Calculated properties

The complex formed by an interstitial Li atom and a monovacancy in diamond cubic Si in Fd-3m (charge +1, spin 1, about Cs symmetry, nucleus: Si with 3 Si at 2.32 to 2.36 Å and 1 Li at 2.54 Å, 4.26 Å from the atom with the most spin) was studied in hybrid DFT (HSE06) (remark: the isotropic part lacks core polarization), where its Fermi-contact hyperfine coupling a for silicon-29 equals -51.7 MHz and its ²⁹Si dipolar hyperfine coupling T (A∥ = a_iso + 2T) equals -22.7 MHz.